Calculated properties

amorphous Si3N4 with 4.3 NH2 and 4.3 NH per nm², reaction NH2* + aniline → NHPh* + NH3 (surface group's replacement), 1.16 nm² cell
functional: r²SCAN+rVV10
remark: one patch of a glass that a learned potential made
zero-point energy correction to the activation barrier from the adsorbed state: -0.12 eV
zero-point energy correction to the transition-state energy relative to the separated reactants: -0.09 eV
ZPE correction to E_ads (before reaction): 0.04 eV

bare Ru(0001) surface, HfI4 adsorbed on a full inhibitor layer of acetylacetone (enol) (bound by Hacac → C5H7O2* + ½ H2; 2.5 per nm²), 1.57 nm² surface unit cell
functional: optB88-vdW//r²SCAN+rVV10
remark: not checked against measurements
molecular ΔE_ads (negative for binding): -0.88 eV

amorphous InGaZnO4 cooled from the melt at 270 K/ps, O atom (bonded to 2 In and 1 Ga; 2.65 Å from the defect) at interstitial H (charge -1; as H on metal; nearest metals Zn at 1.6 Å, Zn at 2.0 Å, In at 2.7 Å, Ga at 2.8 Å and Zn at 3.1 Å)
functional: HSE06 on r²SCAN geometries
remark: such values missed their lab check; a learned potential made the glass; usually not the lowest form at this charge; includes a lasting rearrangement of the glass
¹⁷O quadrupole coupling constant (C_Q): 4.82 MHz

the reaction CH3NH2* → CH2NH2* + H* on Hf/N-terminated HfN(100)
functional: r²SCAN+rVV10//rev-vdW-DF2
remark: not checked against measurements; the program warned about an electronic state
energy change of the surface reaction, each species adsorbed on its own: -0.39 eV

gas-phase protolysis Cu(Me-amd) + HCOOH → Cu(HCOO) + HMe-amd, HMe-amd: N,N'-dimethylacetamidine, Me-amd: N,N'-dimethylacetamidinate
functional: PW6B95-D3(BJ)//ωB97X-D3(BJ)
remark: the same calculation in ωB97M-V missed its lab check on transition metals' reaction enthalpies
heat of reaction ΔH at 298 K: -33.6 kJ mol⁻¹

InP (space group F-43m), cleavage through a sheet of interstitial H in the (110) plane, 4.05 H per nm² or 1 per primitive cell of the plane, neutral cell, cut between atomic planes 2.09 Å apart, with In and P outermost on both sides
functional: r2SCAN meta-GGA
remark: on a k-mesh that may miss the band edges
calculated energy gap Eg after rigid separation to a large distance: 0.00 eV

the gas-phase reaction ZrF4 → ZrF3 + F
functional: ωB97M-V//PBE0-D3(BJ)
remark: not checked against measurements
bond strength as the dissociation enthalpy at T = 298 K: 651.7 kJ mol⁻¹
ΔG (298 K, 1 bar): 608 kJ mol⁻¹
ΔG (500 K, 1 bar): 578 kJ mol⁻¹
ΔG (700 K, 1 bar): 549 kJ mol⁻¹

gaseous Hf(OMe)4(NCMe), name: (acetonitrile)tetramethoxohafnium
functional: B2GP-PLYP-D3(BJ)//ωB97X-D3(BJ)
remark: not checked against measurements
IP_vert: 8.93 eV
AIE: 7.93 eV
AEA: 0.20 eV
VDE (anion): 2.02 eV

2H-molybdenum ditelluride (space group P6_3/mmc), point defect Si_Mo
functional: HSE06 hybrid DFT
E_ZPL (hole capture, initial charge -1): 0.62 eV
Franck–Condon shift for hole capture at charge -1: 0.11 eV
average vibrational quantum for hole capture by a center of charge -1: 14 meV
lower limit of the Huang-Rhys parameter for hole capture at q = -1: 7.5
ΔEb (classical, nonradiative hole capture, q = -1): 0.62 eV
vertical emission energy for radiative hole capture by the -1 state: 0.51 eV

polar o-ZrO2 with 6.25% of the cations replaced by Ti, Zr30Ti2O64 SQS (one configuration), (111) film, in-plane strain 0% biaxial, single domain, long axis labelled 1, polarization axis labelled 3 with its sense taken from the fluorite parent
functional: DFT-LDA
remark: not checked against measurements
elastic stiffness C44: 85 GPa
elastic stiffness C55: 89 GPa
elastic stiffness C66: 128 GPa

amorphous Al2O3 film surface with an areal OH density of 7.2/nm², reaction [C5H7O2]* + Mo(cht)(CO)3 → [C5H7O2]Mo(cht)(CO)2* + CO (Mo(cht)(CO)3 = tricarbonyl(cycloheptatriene)molybdenum) at a full inhibitor layer of acetylacetone (enol) (bound by Hacac + OH* → C5H7O2* + H2O; 3.6 per nm²), 1.11 nm² surface unit cell
functional: rev-vdW-DF2//r²SCAN+rVV10
remark: not checked against measurements; one patch of a glass that a learned potential made; the separated products may be too high; the slab has a lower form
energy of the separated products relative to the separated reactants: 1.49 eV

hydroxylated monoclinic ZrO2(-111) with 4.5 bridging OH/nm², reaction O-Zr(C5H5)(NMe2)2* + O3 → O-Zr(NMe2)2(C5H5O3)* (oxidant's insertion; following O-H* + ZrCp(NMe2)3 → O-Zr(C5H5)(NMe2)2* + HNMe2; the grafted Zr is bonded to two O of the surface), surface cell area 1.33 nm²
functional: RPBE//r²SCAN+rVV10
remark: not checked against measurements; an electron probably moves on adsorption; the surface has already gained unpaired spins
adsorption energy prior to reaction, negative for binding: -0.29 eV

Σ77 (8-23)[11-2] symmetric tilt grain boundary in fcc Cu
functional: RPBE
remark: the same calculation in r2SCAN missed its lab check
grain boundary energy: 0.658 J/m^2

clean anatase-TiO2(101) slab, surface Ti atom (bonded to 5 O, and to O of the adsorbate; 0.5 Å below the adsorbate-free surface's top heavy atom) beside the adsorbed product of the step MoO2Cl* → MoO2* + Cl* (earlier: MoO2Cl2 dissociates at its bond to Cl), coverage 0.86 × 10¹⁴ cm⁻²
functional: PBEsol ΔSCF on r²SCAN+rVV10 geometries
remark: its lab check passed, but had no case like this; its calibration, in a metal, may not carry over; the product may have lower forms; less sure for a transition metal in a compound
EB(Ti 2p3/2) (adsorbate-free surface E_vac = 0, calibrated to one experimental line): 462.93 eV

HfCl4 on AlN(0001) where each top Al atom carries either OH (three in four) or H2O (one in four), coverage 1.00 × 10¹⁴ cm⁻², molecular state
functional: rev-vdW-DF2//r²SCAN+rVV10
remark: not checked against measurements; the slab has an unscreened polarization field; the surface is metastable, as it has a lower form; at best metastable, as a reacted form is lower in r2SCAN+rVV10; a bond of the surface opens
adsorption energy (negative if bound): -1.85 eV

amorphous SiO2 with 4.1 OH per nm², reaction O-H* + Hf(NMe2)4 → O-Hf(NMe2)3* + HNMe2 (Hf(NMe2)4 = tetrakis(dimethylamido)hafnium) at a full inhibitor layer of methanesulfonic acid (bound by MeSO3H + OH* → CH3SO3* + H2O; 3.4 per nm²), 1.45 nm² cell
functional: r²SCAN+rVV10
remark: not checked against measurements; from a constrained structure, not a true saddle; one patch of a glass that a learned potential made; the slab has a lower form
TS energy relative to separated reactants: 0.73 eV
energy barrier with respect to the adsorbed state: 1.63 eV

interstitial H in a non-crystalline In-Ga-Zn mixed oxide (In:Ga:Zn = 2:1:2 by moles of metal), sample average
functional: r2SCAN meta-GGA
remark: a learned potential made the glass; not checked against measurements; the RPA puts such levels lower in energy
+1/-1 charge-state transition level measured downward from the CBM (each charge at its preferred site, non-hydride configurations excluded at -1): -1.21 eV

Rh 2-mer on clean Ge(100) reconstructed p(2×2) with buckled dimers, lowest-energy structure found, surface reactions included
functional: rev-vdW-DF2
remark: the same calculation in r2SCAN+rVV10 missed its lab check; may include a change of the surface itself; an atom lies within the surface; it reacts with the surface, and a lower structure may well be missing
excess energy per atom relative to the bulk metal: 0.17 eV
per-atom atomization energy of the supported cluster, to free atoms and the bare surface: 5.94 eV

shorted metal-ferroelectric-metal structure of Pca2_1 Hf0.5Zr0.5O2(111) with Ru(0001) as top and bottom electrodes, 6 cation planes thick, ordered alloy, hcp Ru strained to fit the film, abrupt single-domain model, polarization counted from cubic fluorite, with Si in place of all the outermost cations at its top interface, polarized away from the top interface
functional: r²SCAN+rVV10
remark: not checked against measurements; the film became distorted at an interface
fraction of the bulk out-of-plane polarization retained at the center of the film: 112 %

reaction (MeCp)* + O* → cyclo[C(CH2)CHCHCHCH]* + OH* on Ir(211)
functional: rev-vdW-DF2
remark: this method missed its lab check
energy barrier measured from the isolated adsorbed reactants: 1.42 eV

gas-phase ion-pair formation e⁻ + Mo(iPrCp)2H → Mo(iPrCp)2⁺ + H⁻ + e⁻
functional: PBE0-D3(BJ)//ωB97X-D3(BJ)
remark: not checked against measurements
thermodynamic threshold energy at 0 K: 7.53 eV

Si etch reaction in which OH⁻(aq) accompanied by N(CH3)4⁺(aq) cleaves the Si-Si bond of the model cluster SiH2(SiH3)-SiH3, associative reaction path, 1 M etchant as a preformed complex, 3 added explicit waters
functional: ωB97M-V/C-PCM//B3LYP-D4
remark: this method missed its lab check
free energy of the pre-reaction complex with respect to the isolated reactants at 25 °C: 40.2 kJ mol⁻¹
G_rel of the 1st TS (forming Si–O bond, 25 °C, zero at separated reactants): 36.1 kJ mol⁻¹
Gibbs free energy at 25 °C of adduct intermediate Int1 referenced to the infinitely separated reactants: 16.4 kJ mol⁻¹
G_rel of intermediate 2 after bond scission and attachment of a new group to the center (25 °C, reference: separated reactants): 22.8 kJ mol⁻¹
ΔG of the product complex vs. separated reactants (25 °C): -80.6 kJ mol⁻¹

pristine Cu2O(111), ordered monolayer of the phosphonic acid C11H25O3P (R-PO(OH)2 → RPO3H* + H*, R = undecyl, H* on a surface anion), 3.23 molecules per square nanometre, with 1 in the computational cell
functional: r²SCAN+rVV10 on rev-vdW-DF2 geometries
remark: this kind of calculation missed its lab check; such changes were mostly too negative; a non-stoichiometric surface may be more stable; includes a rearrangement of the surface
coating-induced work function change Δφ from the vacuum level shift under flat-band conditions: -0.85 eV

gas-phase ion-pair formation e⁻ + SiF(OMe) → SiF⁺ + OCH3⁻ + e⁻
functional: B2GP-PLYP-D3(BJ)//ωB97X-D3(BJ)
remark: not checked against measurements
thermodynamic threshold energy at 0 K: 10.80 eV

an intermediate of the gas-phase silylation IrCl3 + SiH4 → Ir(SiH3)Cl2 + HCl, triplet, whose only reacting bonds are the old Ir-Cl and the new Ir-Si
functional: ωB97X-D3(BJ)
distance between the H and Cl atoms that become bonded in the reaction: 2.57 Å
MBO(H–Cl) for the bond formed during the reaction: 0.02

reaction of the silicon oxynitride model cluster Si(NH2)2(OH)-OSiH3 with HF and H3O⁺ in water to break the Si–O bond, associative reaction path, 1 M etchant as a preformed complex, 3 added explicit waters
functional: ωB97M-V/SMD//B3LYP-D4
remark: this method missed its lab check
Int3 adduct free energy vs. free reactants (25 °C): -110.9 kJ mol⁻¹
ΔG for forming the fourth intermediate, an adduct, from the isolated reactants at 25 °C: -81.8 kJ mol⁻¹
Gibbs free energy of the fifth intermediate (adduct) relative to the separated reactants at 25 °C: -86.6 kJ mol⁻¹
free energy of the sixth transition state (Si-O bond breaking) relative to the isolated reactants at 25 °C: -76.3 kJ mol⁻¹
ΔG of the product complex vs. separated reactants (25 °C): -102.9 kJ mol⁻¹

Ga2O3 in the amorphous phase, O atom (neighbours Ga at 1.85 Å (which has 4 O), Ga at 1.88 Å (4 O), Ga at 1.92 Å (4 O); 2.38 Å from the defect) at an O vacancy (charge +2; the missing O was bonded to 3 Ga; nearest metals Ga at 2.4 Å, Ga at 2.4 Å, Ga at 3.0 Å, Ga at 3.2 Å and Ga at 3.5 Å)
functional: LAK ΔSCF on r²SCAN geometries
remark: not checked against measurements; a learned potential made the glass; includes a lasting rearrangement of the glass; without the cell's charged background, about 0.2 eV higher per unit of positive charge
O 1s core-level shift (CLS) from the mean O binding energy in the pristine film: 0.73 eV

gaseous BCl2(hfac), hfac: hexafluoroacetylacetonato
functional: PBE0-D3(BJ)
permanent electric dipole moment: 4.44 D
energy of the highest occupied molecular orbital: -8.51 eV
calculated frontier orbital energy gap: 4.37 eV
zero-point vibrational energy (ZPVE): 198.3 kJ mol⁻¹
S°(298 K): 512 J/(mol K)
strongest IR band position (harmonic): 1274 cm⁻¹

hexagonal silicon carbide (space group P6_3mc), (01-12) cleavage, 4H stacking, atoms of the cut plane partitioned between the two halves, both ending in carbon
functional: r2SCAN meta-GGA
remark: this cut was chosen for its relaxed work, and a flat one may break fewer bonds
normal traction Tn at rigid opening δ = 0.15 Å: 37.0 GPa
normal traction Tn at rigid opening δ = 0.3 Å: 59.7 GPa
normal traction Tn at rigid opening δ = 0.45 Å: 71.8 GPa
normal traction Tn at rigid opening δ = 0.6 Å: 76.5 GPa
normal traction Tn at rigid opening δ = 0.68 Å: 76.8 GPa
normal traction Tn at rigid opening δ = 0.8 Å: 74.6 GPa

gas-phase electron-impact dissociative ionization BiOF + e⁻ → O⁺ + BiF + 2e⁻
functional: ωB97M-V//ωB97X-D3(BJ)
remark: not checked against measurements
thermodynamic threshold energy at 0 K: 17.25 eV

zinc-blende BP (space group F-43m), Sb on P's site, neutral, 1e20 defects/cm³, 300 K, relaxation-time approximation
functional: PBEsol (partly with r²SCAN force constants) + T-matrix and Boltzmann transport
remark: the same calculation in r2SCAN missed its lab check
frequency up to which the spectral thermal conductivity integrates to 50% of κ_lat: 5.9 THz
phonon mean-free-path threshold below which 50% of heat conduction occurs: 100 nm

the gas-phase dissociative electron attachment e⁻ + BHMe → BH⁻ + CH3
functional: r²SCAN-D4//ωB97X-D3(BJ)
remark: not checked against measurements
thermodynamic threshold energy at 0 K: 3.39 eV